- 4H-SiC (P6₃mc), Pt_{C} center, 1×10²⁰ cm⁻³ neutral defects on carbon k sites in 4H, averaged over crystal directions: PBEsol (partly with r²SCAN force constants) + T-matrix and Boltzmann transport (remark: the same calculation in r2SCAN missed its lab check; from a small supercell, whose images affect the defect strongly) reduction in lattice thermal conductivity at 300 K 75 %, additional thermal resistivity at 300 K 7.1 m K/kW
- zinc-blende GaP (F-43m), Cl on P's site, charge +2, no free-carrier scattering, 1e20 defects/cm³: PBEsol (partly with r²SCAN force constants) + T-matrix and Boltzmann transport (remark: the same calculation in r2SCAN missed its lab check on dopants that give free carriers; the defect's scattering is probably a little low) reduction in lattice thermal conductivity at 300 K 63 %, additional thermal resistivity at 300 K 18 m K/kW